Computed values

Task: estimate the LDA result for the wurtzite gallium nitride (10-10) surface (space group No. 186) (5.6 Å film).
Answer: ionization energy 6.06 eV
In the lab, GaN (P63mc) shows an ionisation energy of 7.5 eV (p-type; sum of electron affinity and band gap).

Task: estimate the rev-vdW-DF2 result for zinc-blende GaAs (space group F-43m) (remark: doubtful).
Answer: shear modulus (Hill average) 36.04 GPa, Young's modulus (Hill average) 89.82 GPa, elastic constant C11 94.37 GPa, elastic constant C12 41.25 GPa, elastic constant C44 44.21 GPa and Poisson's ratio (Hill average) 0.246
Experiment gives GaAs (F-43m) a shear modulus of 46.6 GPa, a Young's modulus of 119 GPa (single crystal), a C11 of 119 GPa (cubic, 298 K), a C12 of 53.72 GPa (β-ZnS type, single crystal, 298 K), a C44 of 59.9 GPa (zincblende, single crystal, 77 K) and a Poisson's ratio of 0.25.

Task: estimate the PET-OMAD-S (machine-learned potential) result for the (1 1 0) facet of hafnium zirconium carbide HfZrC2 (space group No. 123) (4.6 Å film).
Answer: surface energy 1.84 J/m²

Q: What does MACE-MPA-0 (machine-learned potential) give for the neutral v_O defect (site 2 of 3) in O-form phosphorus pentoxide (42-atom cell, P-rich)?
A: The formation energy is 1.87 eV.

Q: What does RPBE give for titanium aluminum carbide 312 (Ti3AlC2) (space group No. 194)?
A: The density of states within about 0.4 eV of the Fermi level is 0.325 states/eV per atom.

Q: What does PBEsol give for intermetallic Fe2PtPd (space group No. 47)?
A: The formation energy is -0.14 eV per atom.

Q: What does optB88-vdW give for the neutral v_Li defect in inverse perovskite strontium lithium hydride (40-atom cell, from the pure elements) (remark: doubtful: it includes the strain energy of another functional's geometry)?
A: The formation energy is 3.21 eV.

Task: estimate the PBE+D3(BJ) result for a 2D form of alpha-tin monoxide (space group No. 129) (4 layers).
Answer: ionization energy 4.20 eV
As measured, SnO (P4/nmm) has an ionisation energy of 4.65 eV (film, p-type, measured in air, photoelectron spectroscopy in air).

Q: What does GFN1-xTB (tight binding) give for Si2GeC (space group No. 115)?
A: The volume is 16.3 Å³ per atom.

Task: estimate the PBEsol result for the 2H-gallium antimonide (10-10) surface (7.5 Å film).
Answer: surface energy 0.47 J/m²

Q: What does HSE06 give for CeOS (space group No. 156)?
A: The calculated band gap is 0.89 eV.

Task: estimate the PBE result for In4Al4P4SbAs3 (space group No. 160).
Answer: electron effective mass 0.07 electron masses